Computed values

When hexagonal Ru2Ba5O10 [P63/mmc] is calculated with r2SCAN meta-GGA, the net moment is 0.00 μB/atom.

We ran r2SCAN meta-GGA on monoclinic HoBaLi3O4 [P21/m] (remark: 4f moments left out) and found that its net moment is 0.00 μB/atom.

We ran r²SCAN+rVV10 on trigonal In2PdGeTe5 [P-3m1] and found that its net moment is 0.00 μB/atom.

We ran r2SCAN meta-GGA on Y5Ni2 [C2/c] and found that its net moment is 0.00 μB/atom.

We ran r2SCAN meta-GGA on monoclinic FeNaB2O6 [C2/c] and found that its net moment is 0.00 μB/atom.

We ran r²SCAN+U on Ni2FeF7 [C2221] and found that its net moment is 0.00 μB/atom.

When tetragonal NiCoPr2C2 [I41/amd] is calculated with r2SCAN meta-GGA (remark: 4f moments left out), the net moment is 0.15 μB/atom.

When monoclinic Mn2CoO5 [Pm] is calculated with r²SCAN+U, the net moment is 0.00 μB/atom.

When tetragonal Mn2V2C [P4/mmm] is calculated with r2SCAN meta-GGA, the net moment is 0.54 μB/atom.

We ran r²SCAN+rVV10 on trigonal PdNi2 [P-3m1] and found that its net moment is 0.63 μB/atom.

When cubic Ti3ScO6 [Ia-3] is calculated with r2SCAN meta-GGA (remark: the magnetic order is undecided), the net moment is 0.30 μB/atom.

We ran r2SCAN meta-GGA on cubic AlAcO3 [Pm-3m] and found that its net moment is 0.00 μB/atom.